Within RPBE//rev-vdW-DF2, the reaction Ru(acac)3(g) + 19/2 O3(g) → Ru(s) + 9 CO2(g) + 6 CO(g) + 21/2 H2O(g) (acac: acetylacetonate) (remark: this method missed its lab check, putting depositions too far uphill) is found to have a reaction energy without zero-point or thermal corrections of -66.83 eV, a Gibbs free energy of reaction at 200 °C and 1 bar partial pressure of each gas of -77.60 eV, a Gibbs free energy of reaction at 300 °C and 1 bar partial pressure of each gas of -79.81 eV and a Gibbs free energy of reaction at 400 °C and 1 bar partial pressure of each gas of -81.98 eV.

the reaction Mo((CH3)3CN)2(N(CH3)2)2(g) + NH3(g) → Mo(s) + 5 HCN(g) + 7 CH4(g) was studied in rev-vdW-DF2 (remark: this method missed its lab check, putting depositions too far uphill), where its reaction energy without zero-point or thermal corrections equals 5.53 eV, its Gibbs free energy of reaction at 200 °C and 1 bar partial pressure of each gas equals -2.44 eV, its Gibbs free energy of reaction at 300 °C and 1 bar partial pressure of each gas equals -3.90 eV and its Gibbs free energy of reaction at 400 °C and 1 bar partial pressure of each gas equals -5.36 eV.

the reaction Rh(EtCp)(cod)(g) + 30 H2O(g) → Rh(s) + 15 CO2(g) + 81/2 H2(g) (cod: 1,5-cyclooctadiene) was studied in RPBE//rev-vdW-DF2 (remark: this method missed its lab check, putting depositions too far uphill), where its reaction energy without zero-point or thermal corrections equals 12.93 eV, its Gibbs free energy of reaction at 200 °C and 1 bar partial pressure of each gas equals -7.04 eV, its Gibbs free energy of reaction at 300 °C and 1 bar partial pressure of each gas equals -9.70 eV and its Gibbs free energy of reaction at 400 °C and 1 bar partial pressure of each gas equals -12.47 eV.